Computed values

crystal & case & theory & remark & enthalpy at 298 K relative to the separated reactants [kJ/mol] \\
\hline
intermediate of the gas-phase ligand exchange PtF6 + SiH3N(CH3)2 → Pt(N(CH3)2)F5 + SiH3F & triplet, whose only reacting bonds are the old Pt-F and the new Si-F & ωB97M-V//ωB97X-D3(BJ) & not checked against measurements; strong spin-orbit coupling is left out & -317.3 \\
reactant complex of the gas-phase ligand exchange W((CH3)3CN)2(N(CH3)2)2 + AlH3 → WH((CH3)3CN)2(N(CH3)2) + AlH2(N(CH3)2) & singlet state & ωB97M-V//ωB97X-D3(BJ) & not checked against measurements & -142.1 \\
product complex of the gas-phase ligand exchange Sn(N(CH3)2)4 + Zn(C2H5)2 → Sn(N(CH3)2)3(C2H5) + Zn(N(CH3)2)(C2H5) & singlet state & ωB97M-V//ωB97X-D3(BJ) & not checked against measurements & -108.6 \\
pre-reaction complex of the gas-phase ligand exchange SnCl2 + Ga(CH3)3 → Sn(CH3)Cl + Ga(CH3)2Cl & singlet state & PBE0-D3(BJ)//ωB97X-D3(BJ) & not checked against measurements & -20.2 \\
gas-phase ligand-exchange intermediate (reactants TaH2Br3 + AlH3, products TaH3Br2 + AlH2Br) & singlet, with both the reactant and the product bonds & PW6B95-D3(BJ)//ωB97X-D3(BJ) & not checked against measurements & -136.9 \\
pre-reactive complex for the protonolysis reaction Nb(CH3O)2Cl3 + CH3OH → Nb(CH3O)3Cl2 + HCl in the gas phase & singlet state & r2SCAN-D4//ωB97X-D3(BJ) & not checked against measurements & -72.7 \\
pre-reactive complex for the protonolysis reaction RhF6 + HCOOH → Rh(HCOO)F5 + HF in the gas phase & total spin 3/2 & PW6B95-D3(BJ)//ωB97X-D3(BJ) & not checked against measurements & -77.3 \\
the reactant complex of the gas-phase abstraction Ta(CH3)3Cl2 + NH2 → Ta(CH2)(CH3)2Cl2 + NH3 & doublet & PW6B95-D3(BJ)//ωB97X-D3(BJ) & not checked against measurements & -110.2 \\
pre-reaction complex of the gas-phase ligand exchange InCl3 + BBr3 → InBrCl2 + BBr2Cl & singlet state & PW6B95-D3(BJ)//ωB97X-D3(BJ) & not checked against measurements & -30.9 \\
the reactant complex of the gas-phase ligand exchange RuO(CH3)2F2 + Al(CH3)3 → RuO(CH3)3F + Al(CH3)2F & singlet & r2SCAN-D4//ωB97X-D3(BJ) & not checked against measurements & -55.5 \\
gas-phase RhCl3 + Si2Cl6 silylation product complex before separation into Rh(SiCl3)Cl2 and SiCl4 & singlet state & PBE0-D3(BJ)//ωB97X-D3(BJ) & not checked against measurements; a ground state's spin is unsure & -245.5 \\
product complex of the vapor-phase ligand redistribution NbCl5 + Ga(CH3)3 → Nb(CH3)Cl4 + Ga(CH3)2Cl & singlet state & PW6B95-D3(BJ)//ωB97X-D3(BJ) & not checked against measurements & -91.8 \\
pre-reactive complex for the protonolysis reaction AlCl3 + CH3CH2OH → Al(CH3CH2O)Cl2 + HCl in the gas phase & singlet state & ωB97M-V//ωB97X-D3(BJ) & not checked against measurements & -137.6 \\
the reactant complex of the gas-phase abstraction Ru(cymene)(chd) + CH3 → Ru(cyclo[C(CH(CH3)2)CHCHC(CH2)CHCH])(chd) + CH4 & doublet; chd: 1,3-cyclohexadiene, cymene: p-cymene & PBE0-D3(BJ)//ωB97X-D3(BJ) & not checked against measurements & -5.0 \\
pre-reaction complex of the gas-phase ligand exchange CuI + Al(CH3)2Cl → CuCl + Al(CH3)2I & singlet state & r2SCAN-D4//ωB97X-D3(BJ) & not checked against measurements & -141.0 \\
pre-reaction complex of the gas-phase ligand exchange ReF6 + AlH3 → ReHF5 + AlH2F & doublet state & PBE0-D3(BJ)//ωB97X-D3(BJ) & not checked against measurements; strong spin-orbit coupling is left out & -24.0 \\
reactant complex of the gas-phase protolysis TaH3Cp2 + HCOOH → TaH2(HCOO)Cp2 + H2 & singlet state & ωB97M-V//ωB97X-D3(BJ) & not checked against measurements & -38.3 \\
the reactant complex of the gas-phase abstraction Rh(EtCp)(CO)2 + H → Rh(cyclo[C(CHCH3)CHCHCHCH])(CO)2 + H2 & doublet & PBE0-D3(BJ)//ωB97X-D3(BJ) & not checked against measurements & -101.8 \\
pre-reaction complex of the gas-phase ligand exchange WH2(O)F2 + BH3 → WH3(O)F + BH2F & singlet state & r2SCAN-D4//ωB97X-D3(BJ) & not checked against measurements & -112.5 \\
the product complex of the gas-phase ligand exchange PtH(CH3)(CO)2 + AlH3 → PtH2(CO)2 + AlH2(CH3) & singlet & r2SCAN-D4//ωB97X-D3(BJ) & not checked against measurements & -134.3 \\
reactant complex of the gas-phase protolysis WH2Cp2 + CH3CH(CH3)OH → WH(CH3CH(CH3)O)Cp2 + H2 & singlet state & PBE0-D3(BJ)//ωB97X-D3(BJ) & not checked against measurements & -32.4 \\
product complex of the gas-phase ligand exchange Sn(N(CH3)2)4 + AlCl3 → Sn(N(CH3)2)3Cl + Al(N(CH3)2)Cl2 & singlet state & PW6B95-D3(BJ)//ωB97X-D3(BJ) & not checked against measurements & -238.5 \\
the product complex of the gas-phase reaction Mo(MeCp)(CO)2(NO) + SiH(OSiH3)3 → MoH(CO)2(NO) + Si(OSiH3)3(cyclo[C(CH3)CHCHCHCH]) & singlet; second reactant: a molecular model of a hydride; surface modeled: silica & PBE0-D3(BJ)//ωB97X-D3(BJ) & not checked against measurements & 128.2 \\
reactant complex (RC) of AlH(CH3)2 + CH3CH(CH3)OH → AlH(CH3CH(CH3)O)(CH3) + CH4, a gas-phase protolysis & singlet state & r2SCAN-D4//ωB97X-D3(BJ) & not checked against measurements & -91.5 \\
pre-reaction complex of the gas-phase ligand exchange SnHCl3 + BH3 → SnH2Cl2 + BH2Cl & singlet state & PW6B95-D3(BJ)//ωB97X-D3(BJ) & not checked against measurements & -52.6 \\
product complex of the gas-phase ligand exchange MoO2F2 + Al(N(CH3)2)3 → MoO2(N(CH3)2)F + Al(N(CH3)2)2F & singlet state & PBE0-D3(BJ)//ωB97X-D3(BJ) & not checked against measurements & -267.3 \\
precursor complex in the gas-phase ligand metathesis of Nb(CH3)3Cl2 with SiH3N(CH3)2 yielding Nb(N(CH3)2)(CH3)2Cl2 and SiH3CH3 & singlet state & r2SCAN-D4//ωB97X-D3(BJ) & not checked against measurements & 1.6 \\
the reactant complex of the gas-phase insertion Ta(CH3)3Cl2 + SiHCl → Ta(SiHCl2)(CH3)3Cl & singlet & PBE0-D3(BJ)//ωB97X-D3(BJ) & not checked against measurements & -88.8 \\
precursor complex for gas-phase protolysis, Sn(N(CH3)2)4 + HCOOH → Sn(N(CH3)2)3(HCOO) + HN(CH3)2 & singlet state & ωB97M-V//ωB97X-D3(BJ) & not checked against measurements & -52.6 \\
reactant complex of the gas-phase ligand exchange TaCp(CO)4 + AlH3 → TaH(CO)4 + AlH2Cp & singlet state & PBE0-D3(BJ)//ωB97X-D3(BJ) & not checked against measurements & -41.1 \\
gas-phase ligand-exchange intermediate (reactants TaH(CH3)2Cl2 + BH3, products TaH2(CH3)Cl2 + BH2CH3) & singlet, with both the reactant and the product bonds & PBE0-D3(BJ)//ωB97X-D3(BJ) & not checked against measurements & -168.2 \\
the reactant complex of the gas-phase protolysis Ir(Me-amd)(CO)2 + CH3OH → Ir(CH3O)(CO)2 + HMe-amd & singlet; HMe-amd: N,N'-dimethylacetamidine, Me-amd: N,N'-dimethylacetamidinate & r2SCAN-D4//ωB97X-D3(BJ) & not checked against measurements & -28.9 \\